First-principles data

ZnCaSi2P4 (I-4, no. 82) / HSE06 / formation enthalpy: -0.44 eV atom⁻¹
Ir2Ac4I (R-3m, no. 166) / r²SCAN+D4 / formation enthalpy: -0.95 eV atom⁻¹
Pb2Ni2LaLi (P-3m1, no. 164), spin-restricted / r²SCAN / formation enthalpy: -0.30 eV atom⁻¹
BaSiO3 (P4mm) / r²SCAN+rVV10 / formation enthalpy: -2.94 eV atom⁻¹ [lab value: BaSiO3 (P212121): formation enthalpy -1623.6 kJ/mol, or -3.3655 eV/atom (298 K)]
PdCuSe2 (Pmna, no. 53) / r²SCAN+rVV10 / formation enthalpy: -0.23 eV atom⁻¹
CuAu-type IrNb / r²SCAN+rVV10 / formation enthalpy: -0.58 eV atom⁻¹
YGaN2 (Pna21) / HSE06 / formation enthalpy: -1.01 eV atom⁻¹
Ti8In4CN3 (P-3m1) / r²SCAN / formation enthalpy: -1.11 eV atom⁻¹
lithium bichromate (C2/c, no. 15) / r²SCAN / formation enthalpy: -1.98 eV atom⁻¹
ZnMg2Se2S (Cmc2_1, no. 36) / r²SCAN+rVV10 / formation enthalpy: -1.29 eV atom⁻¹
IrAl7Y24O48 (P1, no. 1) / r²SCAN / formation enthalpy: -3.63 eV atom⁻¹
PrAuAl2 (R-3m) / r²SCAN / formation enthalpy: -0.67 eV atom⁻¹